RhAl (Pm-3m), Cr solute, element-rich limits at μi = μi(pure element) or where a vacancy formation energy reaches zero, other compounds neglected
functional: optB86b-vdW on r²SCAN geometries
remark: the same calculation in r2SCAN missed its lab check; this route is in doubt
Rh-rich equilibrium activation enthalpy of diffusion via V_Rh, with its most stable site as the zero of energy: 7.17 eV
equilibrium Ea for Rh-vacancy-assisted diffusion from the ground-state site, Al-rich: 3.30 eV